{"formula": "MgSeSn", "sg": "P4/nmm, No. 129", "xc": "r2SCAN+rVV10", "D_calc [g/cm^3]": 5.16, "energy relative to competing phases [meV per atom]": 72, "cohesive energy per atom [eV per atom]": 3.57, "electronic DOS g(E_F) [per eV per atom]": 0.16}
{"formula": "Hf2SiN4", "sg": "Pca21", "xc": "r2SCAN+rVV10", "D_calc [g/cm^3]": 8.71, "energy relative to competing phases [meV per atom]": 16, "cohesive energy per atom [eV per atom]": 7.07}
{"formula": "Al6Cu5NiSe12", "sg": "Pmm2, No. 25", "xc": "r²SCAN", "D_calc [g/cm^3]": 4.79, "energy relative to competing phases [meV per atom]": 31, "cohesive energy per atom [eV per atom]": 3.89, "electronic DOS g(E_F) [per eV per atom]": 0.03}
{"formula": "GaHg5OP2", "sg": "Pna21, No. 33", "xc": "r2SCAN+rVV10", "D_calc [g/cm^3]": 9.56, "energy relative to competing phases [meV per atom]": 90, "cohesive energy per atom [eV per atom]": 2.24, "electronic DOS g(E_F) [per eV per atom]": 0.04}
{"formula": "BiCGaO5", "sg": "Pnma, No. 62", "xc": "r²SCAN", "D_calc [g/cm^3]": 6.58, "energy relative to competing phases [meV per atom]": 7, "cohesive energy per atom [eV per atom]": 5.00}
{"formula": "C2In3", "sg": "P321, No. 150", "xc": "r²SCAN", "D_calc [g/cm^3]": 5.84, "cohesive energy per atom [eV per atom]": 4.44, "electronic DOS g(E_F) [per eV per atom]": 0.32}
{"formula": "Rh3Si5Y2", "sg": "C2/c, No. 15", "xc": "r²SCAN", "D_calc [g/cm^3]": 6.40, "energy relative to competing phases [meV per atom]": -25, "cohesive energy per atom [eV per atom]": 5.82, "electronic DOS g(E_F) [per eV per atom]": 0.38}
{"formula": "Ge4Rh2Sr", "sg": "P21/c, No. 14", "xc": "r²SCAN", "D_calc [g/cm^3]": 7.42, "energy relative to competing phases [meV per atom]": 48, "cohesive energy per atom [eV per atom]": 4.59, "electronic DOS g(E_F) [per eV per atom]": 0.28}
{"formula": "Au3SbSe4", "sg": "P21/m, No. 11", "xc": "r2SCAN+rVV10", "D_calc [g/cm^3]": 8.92, "energy relative to competing phases [meV per atom]": 99, "cohesive energy per atom [eV per atom]": 3.18}
{"formula": "N4Sn2TaY", "sg": "C2/c, No. 15", "xc": "r2SCAN+rVV10", "D_calc [g/cm^3]": 6.27, "energy relative to competing phases [meV per atom]": 232, "cohesive energy per atom [eV per atom]": 5.60}
{"formula": "CuGaO3", "sg": "C2/m", "xc": "r²SCAN", "D_calc [g/cm^3]": 5.83, "energy relative to competing phases [meV per atom]": 80, "cohesive energy per atom [eV per atom]": 4.33}
{"formula": "H4LiPd2", "sg": "Fd-3m, No. 227", "xc": "r²SCAN", "D_calc [g/cm^3]": 5.71, "energy relative to competing phases [meV per atom]": 64, "cohesive energy per atom [eV per atom]": 2.92, "electronic DOS g(E_F) [per eV per atom]": 0.11}
{"formula": "copper(II) selenide", "sg": "P4/nmm, No. 129", "case": "no spin", "xc": "r2SCAN+rVV10", "D_calc [g/cm^3]": 6.28, "cohesive energy per atom [eV per atom]": 3.54, "electronic DOS g(E_F) [per eV per atom]": 0.677, "experiment": "CuSe (P63/mmc): cohesive energy 603 kJ/mol (heats of formation); CuSe (klockmannite, P63/mmc): density 6.12 g/cm³ (calculated from X-ray cell)"}
{"formula": "lithium tantalate", "sg": "Pnma, No. 62", "xc": "r²SCAN", "D_calc [g/cm^3]": 7.72, "energy relative to competing phases [meV per atom]": 111, "cohesive energy per atom [eV per atom]": 6.45, "experiment": "LiTaO3 (R3c): density 7.454 g/cm³"}
{"formula": "AlFeGe", "sg": "P4/nmm, No. 129", "xc": "r²SCAN", "D_calc [g/cm^3]": 5.92, "energy relative to competing phases [meV per atom]": 64, "cohesive energy per atom [eV per atom]": 4.14, "electronic DOS g(E_F) [per eV per atom]": 0.25}
{"formula": "CuHfTaTe5", "sg": "P21/m, No. 11", "xc": "r2SCAN+rVV10", "D_calc [g/cm^3]": 7.65, "energy relative to competing phases [meV per atom]": 37, "cohesive energy per atom [eV per atom]": 4.50, "electronic DOS g(E_F) [per eV per atom]": 0.06}